First-principles data

DFT-r2SCAN gives an O atom (bonded to 1 Ga and 2 Zn at 1.78 to 1.95 Å) in amorphous Ga-Zn oxide (Ga:Zn = 2:1) (defect-free, quenched sample 7) (remark: such values missed their lab check; a learned potential made the glass) a ¹⁷O QCC (C_Q) of 3.80 MHz and an electric field gradient asymmetry parameter of 0.29.

ωB97M-V/SMD//B3LYP-D4 predicts that the Si-O bond-breaking step in wet etching of SiO$_{2}$ (modeled by the Si(OSiH$_{3}$)F$_{2}$-OSiH$_{3}$ cluster) by liquid water (associative mechanism, in pure water, 4 extra water molecules treated explicitly) (remark: this method missed its lab check) has an electronic energy of INT3 (adduct) relative to the separated reactants of -27.5 kJ mol⁻¹, a TS4 electronic energy relative to infinitely separated reactants (Si-O bond scission) of -20.4 kJ mol⁻¹ and an E$_{el}$(product complex) − E$_{el}$(separated reactants) of -30.0 kJ mol⁻¹.